DFT results

| formula | symmetry | case | theory | frequency of the softest zone-centre optic mode with a machine-learning interatomic potential (negative when imaginary) [1/cm] | maximum phonon frequency at Γ from a machine-learned interatomic potential (no NAC) [1/cm] | lowest vibrational wavenumber among modes that double the unit cell (machine-learned force field, negative when imaginary) [1/cm] | wavenumber of the largest imaginary mode from a machine-learned force field (written as negative, 0 if absent) [1/cm] | phonon ω_max (MLIP) [1/cm] | MLIP-predicted mean phonon wavenumber [1/cm] |
|---|---|---|---|---|---|---|---|---|---|
| OTi₃ | P6₃22, #182 | - | PET-MAD, harmonic (on a structure that the potential relaxed and DFT didn't) | 120 | 510 | 81 | 0 | 511 | 280 |
| K₂PdSe₄ | C2/m, #12 | element: K | a learned potential, harmonic, on a structure that the potential relaxed and DFT didn't | 57 | 271 | 31 | 0 | 272 | 132 |